Computed values

A C atom (bonded to H, 2 C and Mg; one of 5 alike) of intact adsorbed MgCp2 on bare Rh(111) surface (θ = 1.01 nm⁻²) was studied in r²SCAN on r²SCAN+rVV10 geometries (remark: partly dissociated, with a bond stretched by over 18%; at best metastable, as a reacted form is lower), where its Bader charge of C (ground state) equals -0.05 e and its range of the initial-state C 1s shifts over the like atoms (highest less lowest) equals 0.27 eV.

A surface C atom (bonded to 2 H and Si, and to C of the adsorbate; 0.3 Å below the adsorbate-free surface's top heavy atom) beside reacted CF2 (turned into CHF2 (with H from the slab, on C)) on α-cristobalite SiO2(101) surface with 2.4 OSi(CH3)3 and 2.4 OH groups per nm² (θ = 0.61 nm⁻²) was studied in r²SCAN on r²SCAN+rVV10 geometries (remark: one of several forms of this termination; other products may be lower), where its Bader charge of C (ground state) equals -0.60 e and its Bader charge of C (with the core hole, counting its charge) equals -1.36 e.